Simulation summary

Within r2SCAN, CaNd3Sc4Te8 (space group P63mc) is found to have a shear modulus μ of 34 GPa and a Young's modulus E of 85 GPa.
TiWO₄ (space group P2₁/c) was studied in r2SCAN+rVV10, where its shear modulus μ equals 108 GPa and its Young's modulus E equals 278 GPa.